Computed values

At the DFT-HSE06 level, monoclinic ZrTiC (C2/m) shows a DOS within ~0.2 eV of EF of 0.496 states/eV per atom. According to LDA (VWN)+SOC, cubic Pt3Mg (Pm-3m) (remark: doubtful) has a DOS within ~0.2 eV of EF of 0.947 states/eV per atom and an average vF of 3.623 10⁵ m/s. According to DFT-HSE06, hexagonal TaAu3 (P6_3/mmc) has a DOS within ~0.2 eV of EF of 0.613 states/eV per atom. At the rVV10 level, Hf2TiS2Se4 (P3m1) (-3% biaxial strain in the (0001) plane) shows a DOS within ~0.2 eV of EF of 0.191 states/eV per atom, an E_strain of 19.08 meV atom⁻¹ and an average in-plane stress (tensile positive) of -4.461 GPa. According to DFT-HSE06, hexagonal Be (P6_3/mmc) has a DOS within ~0.2 eV of EF of 0.053 states/eV per atom. According to rev-vdW-DF2, tetragonal Sr2CaRuO6 (I4/m) has a DOS within ~0.2 eV of EF of 0.430 states/eV per atom, a DOS spin polarization near EF of 84.01 % and a highest spin magnetic moment among all atomic sites of 1.262 μB. At the DFT-PBEsol level, orthorhombic SnPbGe2 (Pmc2_1) (ε_biax = -0.8% in the (001) plane) shows a DOS within ~0.2 eV of EF of 0.103 states/eV per atom, an E_strain of 1.289 meV atom⁻¹ and an average in-plane stress (tensile positive) of -0.871 GPa. According to SG4, W5Ru3 (Pm) has a DOS within ~0.2 eV of EF of 0.836 states/eV per atom. At the DFT-PBEsol level, tetragonal V4N3 (I4/mmm) shows a DOS within ~0.2 eV of EF of 0.649 states/eV per atom. According to WC, tetragonal ScPt2Si2 (I4/mmm) (with the lattice vectors of ScNi2Si2) has a DOS within ~0.2 eV of EF of 0.416 states/eV per atom. At the r²SCAN+SOC level, tetragonal Sc3Pd2Ni (P4/mmm) (uniaxial [110] strain of -3%) shows a DOS within ~0.2 eV of EF of 0.589 states/eV per atom and a σ_uniaxial (tensile > 0) of -3.641 GPa. According to r²SCAN+SOC, orthorhombic Cu2HgGeSe2Te2 (Fmm2) has a DOS within ~0.2 eV of EF of 0.058 states/eV per atom. According to HSEsol, orthorhombic Cu2As (Immm) has a DOS within ~0.2 eV of EF of 0.228 states/eV per atom and an average vF of 9.505 10⁵ m/s. At the DFT-r2SCAN level, tetragonal CaAu2GaGe (I4mm) (with the lattice vectors of CaRh2GaGe) shows a DOS within ~0.2 eV of EF of 0.381 states/eV per atom, an orientationally averaged unscreened plasma frequency of 5.910 eV, a basal-plane Drude plasma energy ħω_p of 5.727 eV, an unscreened plasma frequency along c of 6.261 eV, a direction-averaged ρλ of 12.32 10⁻¹⁶ Ω m² and a basal-plane resistivity scaling figure of merit (ρ0λ) of 12.71 10⁻¹⁶ Ω m². According to DFT (LDA), rhombohedral Zr2IrCo3 (R-3m) has a DOS within ~0.2 eV of EF of 1.195 states/eV per atom. According to DFT-HSE06, rhombohedral YCuZnAl (R3m) has a DOS within ~0.2 eV of EF of 0.411 states/eV per atom and an average vF of 6.315 10⁵ m/s. According to r²SCAN-L, trigonal Nb2WRuC4 (P3m1) has a DOS within ~0.2 eV of EF of 0.443 states/eV per atom. According to MS0, cubic InSnCu4 (F-43m) has a DOS within ~0.2 eV of EF of 0.235 states/eV per atom. According to DFT-HSE06, tetragonal LaPt3P (P4mm) has a DOS within ~0.2 eV of EF of 0.445 states/eV per atom, a Hill-averaged shear modulus GH of 64.70 GPa, a VRH-averaged elastic modulus E of 172.0 GPa, a C11 of 227.1 GPa, a C12 of 125.3 GPa and a C13 of 134.6 GPa. At the WC level, tetragonal NiIn2 (P4/mmm) shows a DOS within ~0.2 eV of EF of 0.530 states/eV per atom and an average vF of 7.202 10⁵ m/s. According to DFT-HSE06, trigonal HfTaGaC (P-3m1) (ε_biax = +1% in the (11-20) plane) has a DOS within ~0.2 eV of EF of 0.235 states/eV per atom, an E_strain of 3.549 meV atom⁻¹ and an average in-plane stress (tensile positive) of 3.669 GPa. According to DFT-r2SCAN, MnNiCu2 (I-4m2) has a DOS within ~0.2 eV of EF of 0.364 states/eV per atom, an average vF of 6.378 10⁵ m/s, a DOS spin polarization near EF of -13.50 % and a highest spin magnetic moment among all atomic sites of 3.815 μB. According to DFT-r2SCAN, tetragonal MgPt2Ga (I4/mmm) has a DOS within ~0.2 eV of EF of 0.198 states/eV per atom, an average vF of 11.49 10⁵ m/s, an orientationally averaged unscreened plasma frequency of 6.994 eV, a basal-plane Drude plasma energy ħω_p of 5.400 eV, an unscreened plasma frequency along c of 9.404 eV and a direction-averaged ρλ of 12.29 10⁻¹⁶ Ω m². According to DFT (LDA), InGa2N2As (P3m1) (at 15 GPa) has a DOS within ~0.2 eV of EF of 0.092 states/eV per atom.